Computed values

With DFT-r2SCAN, we obtain for Ag15Al7Cm[BO3(OH)](BO4)7 (P1) a modulus of rigidity of 44 GPa and a Young modulus of 118 GPa. Calculations on Sc2YBa3Li3O9 (C222_1) with r2SCAN+rVV10 yield a modulus of rigidity of 65 GPa and a Young modulus of 163 GPa. With DFT-r2SCAN, we obtain for NdSb5O12 (R-3m) a modulus of rigidity of 64 GPa and a Young modulus of 158 GPa. Calculations on rocksaline WMgN2 with r2SCAN+rVV10 yield a modulus of rigidity of 219 GPa and a Young modulus of 522 GPa.